At the r2SCAN+U level, MnFeO₃ in Cc shows an elastic shear modulus of 78 GPa and an E-modulus of 206 GPa.